DFT results

We ran r²SCAN on an O atom (bonded to 1 In and 2 Ga; 3.51 Å from the defect) at interstitial H (charge -1; as a hydroxyl; nearest metals Ga at 2.3 Å, Ga at 2.4 Å, Ga at 3.0 Å, Ga at 3.0 Å and Ga at 3.1 Å) in InGaZnO₄ (amorphous, low density, 5.53 g/cm³) (remark: not checked against measurements; a learned potential made the glass; metals trap two of the electrons, and in HSE06 such forms are almost never as stable as charge +1; includes a lasting rearrangement of the glass; without the cell's charged background, about 0.2 eV higher per unit of positive charge; with the core hole its sign may differ) and found that its O 1s binding energy shift without final-state effects, relative to the O average in the defect-free film is -0.02 eV and its initial-state chemical shift of the O 1s XPS binding energy from the same atom's defect-free value is -0.10 eV.